Simulation summary

hydrogenated amorphous SiCN with 39 atomic percent hydrogen (simulated as Si$_{36}$N$_{22}$C$_{28}$H$_{54}$), reaction Si-C + CH3OH → Si-OCH3 + H-C of one molecule with one Si-C bond, one bond picked for low TS energy, initial length 1.96 Å, attacked Si coordination: 1 N + 3 C, leaving C coordination: 1 H + 3 Si (102°, 111°, 121° to the bond), values for the product
functional: r²SCAN+rVV10
remark: the glass is a bond-switching model
Bader charge of the attacked Si: 2.99 e
Bader charge of the leaving C: -1.45 e
Bader charge of the molecule's O: -1.42 e
Bader charge of the transferred H: 0.11 e